Computed values

According to DFT-PBEsol, monoclinic Mg₂Pd₂Ag₃Au₉ (space group C2, no. 5) has a ΔHf of -0.2 eV atom⁻¹.
At the DFT-HSE06 level, rhombohedral InGe₆Te₈ (space group R3̄, no. 148) (remark: doubtful: it includes the strain energy of another functional's geometry) shows a ΔHf of 0.0 eV atom⁻¹.
At the DFT (LDA) level, tetragonal Ti₅Fe₄Ga (space group P4/mmm, no. 123) (remark: doubtful: it includes the strain energy of another functional's geometry) shows a ΔHf of -0.4 eV atom⁻¹.
According to DFT-HSE06, orthorhombic W₂NiB₂ (space group Immm, no. 71) (remark: doubtful: it includes the strain energy of another functional's geometry) has a ΔHf of -0.5 eV atom⁻¹.
At the r²SCAN+D3(BJ) level, Zr2SSe3 (space group Pmn21) shows a ΔHf of -1.6 eV atom⁻¹.
At the r²SCAN+D3(BJ)-ATM level, rhombohedral In₂Ga₃Al₂P₇ (space group R3m, no. 160) (remark: doubtful: it includes the strain energy of another functional's geometry) shows a ΔHf of -0.5 eV atom⁻¹.
According to r²SCAN+rVV10, hexagonal LaCoZn (space group P6̄2m, no. 189) has a ΔHf of -0.1 eV atom⁻¹.
At the DFT-HSE06 level, tetragonal TaPd₅Zn₄ (space group P4/mmm, no. 123) (remark: doubtful: it includes the strain energy of another functional's geometry) shows a ΔHf of -0.7 eV atom⁻¹.
At the r²SCAN+SOC level, tetragonal VW₂Ge₃Si₃ (space group I4mm, no. 107) (remark: doubtful: it includes the strain energy of another functional's geometry) shows a ΔHf of -0.1 eV atom⁻¹.
At the DFT-r2SCAN level, orthorhombic Zr₂CrTiMn₂ (space group Cmcm, no. 63) (remark: doubtful: it includes the strain energy of another functional's geometry) shows a ΔHf of 0.1 eV atom⁻¹.
At the PET-OMAD-S (machine-learned potential) level, Hf2Zr2NbN5 (space group Imm2) shows a ΔHf of -1.8 eV atom⁻¹.
According to revTPSS, tetragonal AgCdHgBSe₄ (space group I4̄, no. 82) (remark: doubtful: it includes the strain energy of another functional's geometry) has a ΔHf of -0.2 eV atom⁻¹.
At the rSCAN level, MgZnSiGeO6 (space group Cm) (remark: doubtful: it includes the strain energy of another functional's geometry) shows a ΔHf of -2.3 eV atom⁻¹.
At the r²SCAN-L level, tetragonal LaRh₂B₂N (space group I4/mmm, no. 139) (remark: doubtful: it includes the strain energy of another functional's geometry) shows a ΔHf of -1.0 eV atom⁻¹.
According to DFT-PBEsol, trigonal Ba₃BiAsS₈ (space group P3m1, no. 156) has a ΔHf of -1.0 eV atom⁻¹.
At the SevenNet-0 (machine-learned potential) level, orthorhombic CuFeCoGe₂ (space group Pmma, no. 51) shows a ΔHf of -0.2 eV atom⁻¹.
At the r²SCAN+SOC level, orthorhombic Pd₈AgZn₂ (space group Immm, no. 71) shows a ΔHf of -0.2 eV atom⁻¹.
According to PET-OMat-S (machine-learned potential), triclinic Cd₄MgZnS₆ (space group P1, no. 1) has a ΔHf of -0.8 eV atom⁻¹.
According to DFT-PBEsol, tetragonal Pt₅Ag₄ (space group I4/mmm, no. 139) has a ΔHf of 0.0 eV atom⁻¹.
At the DFT (LDA) level, tetragonal Y₅P₄S (space group I4/m, no. 87) (remark: doubtful: it includes the strain energy of another functional's geometry) shows a ΔHf of -1.9 eV atom⁻¹.
According to SCAN, Ca4BiAsO (space group Cmcm) (remark: doubtful: it includes the strain energy of another functional's geometry) has a ΔHf of -1.8 eV atom⁻¹.
At the PBEsol+D3 level, rhombohedral Rb₂InBiBr₆ (space group R3, no. 146) (remark: doubtful: it includes the strain energy of another functional's geometry) shows a ΔHf of -1.4 eV atom⁻¹.
At the DFT (LDA) level, tetragonal Mg₂Y₄MnCrB₂ (space group I4/mmm, no. 139) (remark: doubtful: it includes the strain energy of another functional's geometry) shows a ΔHf of 0.1 eV atom⁻¹.
According to PBEsol+D3(BJ), orthorhombic InAlSe₃ (space group Cmc2₁, no. 36) (remark: doubtful: it includes the strain energy of another functional's geometry) has a ΔHf of -0.6 eV atom⁻¹.